First-principles data

crystal, system, method, remark, result
"junction between β-Al0.75Ga1.25O3 and β-Al0.75In0.25GaO3, strained to β-Ga2O3 (−201)", -, a dielectric-dependent hybrid+SOC, -, CBM of β-Al0.75In0.25GaO3 relative to β-Al0.75Ga1.25O3 -0.045 eV; calculated band gap of β-Al0.75Ga1.25O3 5.731 eV; calculated band gap of β-Al0.75In0.25GaO3 5.527 eV
Rh2Ge on AlP(001), -, r²SCAN, -, specific interfacial energy 0.68 J/m2
film of hexagonal Ti2AlC (0001) on monoclinic Cu2GeSe3 (010), -, r²SCAN+rVV10, -, minimum interfacial distance 2.46 Å; interfacial dipole energy 0.13 eV
cubic LaPt2 (111) deposited on rhombohedral KLaTe2 (0001), -, r²SCAN+rVV10 with HSE06 band edges, this method failed a lab check: a barrier's change between two metals on one substrate, n-type Schottky barrier 0.15 eV; p-type Schottky barrier 1.81 eV
Cr (110)/C-terminated Ti3AlC (001) (antiperovskite type), -, r²SCAN+rVV10, -, ideal work of separation (W_sep) 3.70 J/m2; work of adhesion (lesser of the work of separation and twice the metal surface energy) 3.70 J/m2; interface spacing 1.68 Å
amorphous ZrO2/CoZn interface, -, r²SCAN, a learned potential made the glass, work function Φ of the detached electrode 4.045 eV; unrelaxed work of separation 1.064 J/m2
Au (001)/YAlO3 (100) (orthorhombic perovskite type), -, r²SCAN+rVV10 with HSE06 band edges, -, n-type Schottky barrier 3.78 eV
vertical Mo0.75W0.25S2/SiH heterostructure of monolayers, -, r²SCAN+rVV10 with HSE06 band edges, -, CBM of Mo0.75W0.25S2 relative to SiH -1.456 eV
tetragonal CuBSe2 (101) on monoclinic ScAl3N4 (010) [wurtzite (11-20)], -, r²SCAN+rVV10 with HSE06 band edges, -, VBM of CuBSe2 relative to ScAl3N4 2.01 eV; CBM of CuBSe2 relative to ScAl3N4 -0.68 eV
film of cubic RuAl (100) on monoclinic B4C (010), -, r²SCAN+rVV10, -, minimum interfacial distance 1.94 Å; interfacial dipole energy -0.43 eV
C substituting for Si at the TiSi(101)/Si(001) interface, 1.69 x 10^14 cm^-2, HSE, another sort of site lies lower; a lone dopant may differ; an idealized interface; the same calculation in r2SCAN failed its lab check, E_seg (from bulk Si) -0.20 eV; interface segregation energy with respect to a bulk-like site in TiSi -0.77 eV; ΔE for impurity transfer (bulk Si → bulk TiSi) 0.58 eV; Schottky barrier height change for electrons relative to the clean interface 0.01 eV
Ru(0001) on YVO4(110) (zircon structure), -, r²SCAN+rVV10, this method failed a lab check: a work of adhesion's change between two substrates, ideal work of separation (W_sep) 1.13 J/m2; work of adhesion (lesser of the work of separation and twice the metal surface energy) 1.13 J/m2; Young's contact angle 131 degrees
film of cubic TaN (100) on tetragonal ZrS (001), -, r²SCAN+rVV10, -, separation work 1.30 J/m2; minimum interfacial distance 2.14 Å; ΔΦ (TaN relative to ZrS) -0.57 eV
"junction between AlN and In0.0625Al0.3125Ga0.625N, strained to AlN (0001)", -, HSE06+SOC, this method failed a lab check: barrier for holes, VBM of AlN relative to In0.0625Al0.3125Ga0.625N -0.792 eV
"CoSi contact to Si (100), with Pt segregated at the interface", -, r²SCAN with HSE06 band edges, this method failed its lab check, n-type Schottky barrier 0.77 eV; p-type Schottky barrier 0.35 eV
Se in place of N at the interface of Pt(311) on GaN(10-10), 2.02×10¹⁴ per cm², r²SCAN, a lone dopant may differ; an idealized interface; this method failed its lab check on Si and Ge, Schottky barrier height change for electrons relative to the clean interface -0.56 eV
VB2 contact to ZnTe (001), -, r²SCAN, -, specific interfacial energy 1.92 J/m2
tetragonal Si3Ge (112) [diamond structure (110)] on cubic SiC2N4 (110), -, r²SCAN+rVV10 with HSE06 band edges, -, VBM of Si3Ge relative to SiC2N4 2.11 eV; CBM of Si3Ge relative to SiC2N4 -2.63 eV
"junction between Cd0.75Mg0.25S and Si0.0625Ge0.9375, strained to MgS0.9375Te0.0625 (110)", -, HSE06+SOC, -, VBM of Cd0.75Mg0.25S relative to Si0.0625Ge0.9375 -2.066 eV; calculated band gap of Cd0.75Mg0.25S 2.575 eV; calculated band gap of Si0.0625Ge0.9375 0.583 eV
monoclinic As2Se3 (010) on cubic RbI (110), -, r²SCAN+rVV10 with HSE06 band edges, -, VBM of As2Se3 relative to RbI 0.57 eV; CBM of As2Se3 relative to RbI -2.07 eV
film of A15 Nb3Au (100) on orthorhombic Y3TaO7 (010), -, r²SCAN+rVV10, -, minimum interfacial distance 2.17 Å; interfacial dipole energy 1.07 eV
film of orthorhombic Sr2Sn (001) on tetragonal Si3Ge (210) [diamond structure (310)], -, r²SCAN+rVV10, -, separation work 1.77 J/m2; minimum interfacial distance 2.79 Å; interfacial dipole energy -2.37 eV
"amorphous Al2O3/largely disordered Tl interface, with 4.5 interfacial O atoms per nm²", -, r²SCAN, a learned potential made the glass; this method failed its lab check, EWF 4.689 eV
Cr(110) on HfSiO4(101) (zircon structure), -, r²SCAN+rVV10, -, interface spacing 2.00 Å